First-principles data

formula & space group & case & functional & remark & highest optical phonon frequency at Γ [cm-1] \\
\hline
monoclinic Sr$_{2}$Pb$_{4}$Sb$_{3}$As & #8 & - & r²SCAN & without LO-TO splitting & 153 \\
rhombohedral LiCuHfBr$_{6}$ & #146 & shear strain of +0.75% between the [1$\bar{1}$00] and [0001] directions & PET-OMat-S+D3(BJ) (machine-learned potential) & without LO-TO splitting & 257 \\
trigonal B$_{3}$N$_{2}$As & #156 & - & r²SCAN & without LO-TO splitting & 1045 \\
monoclinic MgHg$_{2}$Se$_{2}$Te & #8 & - & GGA-PBEsol & without LO-TO splitting & 273 \\